DFT results

MoNbAgO6 in Cm, #8 by r²SCAN → formation energy -2.07 eV/atom
Pb2Ag3Li3 in R3m, #160 by r²SCAN → formation energy -0.20 eV/atom
Ti2NbIn in Fm-3m by GGA-PBEsol → formation energy -0.13 eV/atom
LaCaBa2Sb2 in Immm, #71 by r2SCAN+rVV10 → formation energy -1.07 eV/atom
Al3Ca2Si4 in Cmc21, #36 by r²SCAN → formation energy -0.17 eV/atom
zinc hexathiohypodiphosphate in C2/m, #12 by r²SCAN → formation energy -0.52 eV/atom
La3MgO4N in P4/mmm by HSE → formation energy -2.80 eV/atom
InMg4KAs4 in I-4m2, #119 by r²SCAN → formation energy -0.65 eV/atom
Bi2MgBa in I4/mmm, #139 by r2SCAN+rVV10 → formation energy -0.82 eV/atom
Li4BH4Cl3 in Cmc21, #36 by r²SCAN → formation energy -1.21 eV/atom
pyrochlore Mn2Tl2O7 by r2SCAN+U → formation energy -1.43 eV/atom
SnHgAg2Te4 in I-4, #82 by r2SCAN+rVV10 → formation energy -0.14 eV/atom